Computed values

β-gallium oxide (#12), S<sub>O</sub>-S<sub>O</sub> associate, charge +1, spin 1/2, on the O site with 3 Ga at a mean 1.91 Å and the O site with 3 Ga at a mean 1.91 Å, about Ci symmetry, nucleus: Ga with 5 O at 1.91 to 2.12 Å and 1 S at 2.31 Å, 2.31 Å from the atom with the most spin, mean of 2 alike
functional: HSE06
remark: this charge is never the stable one
e²qQ/h for ⁶⁹Ga: -12.6 MHz
EFG asymmetry parameter η: 0.50
net spin within the atom's Voronoi cell: -0.002 electrons
l = 0 projected spin population in the atom's PAW sphere: -0.002 electrons
site-projected net spin of p character (PAW sphere): -0.002 electrons

wurtzite gallium nitride, Mn<sub>Ga</sub>-N<sub>i</sub> associate, charge -1, spin 2, about Cs symmetry, nucleus: Ga with 4 N at 1.89 to 1.96 Å, 3.21 Å from the atom with the most spin, mean of 2 alike
functional: PBEsol on HSE06 geometries
e²qQ/h for ⁶⁹Ga: -13.1 MHz
net spin within the atom's Voronoi cell: 0.011 electrons